First-principles data

| compound | space group | case | method | remark | result |
|---|---|---|---|---|---|
| Y₆Ge₃S₁₄ | No. 143 | free holes | r²SCAN with spin–orbit coupling | The undoped crystal's own electrons and holes change the coefficient by 10 μV/K or more up to 10¹⁸ per cm³ at 900 K, and the second set's often at heavier doping and lower temperature too. Those values hang on the gap, and on giving electrons and holes the same relaxation time. r2SCAN usually makes a gap too narrow. HSE06 gives these bands a gap of 1.98 eV; The holes are so heavy that they may hop rather than move in bands, which the calculation assumes | peak thermoelectric power factor per relaxation time at 300 K 7.7 ×10¹⁰ W/(m K² s); peak thermoelectric power factor per relaxation time at 600 K 6.3 ×10¹⁰ W/(m K² s); peak thermoelectric power factor per relaxation time at 900 K 4.9 ×10¹⁰ W/(m K² s) |
| SnLa₂S₅ | No. 55 | - | r2SCAN meta-GGA | - | high-frequency dielectric constant 9.84; ionic permittivity 14.7; RI 3.14; birefringence Δn 0.218; reflectance in the transparent region below the gap 0.267; α_el 32.5 Å³ per formula unit |
| SnZn₂Se₄ | No. 82 | - | r²SCAN+rVV10 and r²SCAN | signs depend on the cell's orientation | d14 -4.8 pC/N; d15 2.8 pC/N; d31 1.7 pC/N; d36 -4.8 pC/N |
| CaAg2Ge2 | I4/mmm | - | r2SCAN meta-GGA | - | mean linear CTE at 300 K 18.5 ×10⁻⁶ K⁻¹; α_L (full QHA, 300 K) 21.0 ×10⁻⁶ K⁻¹; electronic contribution to the thermal expansion coefficient 0.1 ×10⁻⁶ K⁻¹; Grüneisen parameter γ at 300 K 2.01; thermal pressure coefficient at 300 K 4.0 MPa/K; zero-point volume expansion 0.52 % of volume |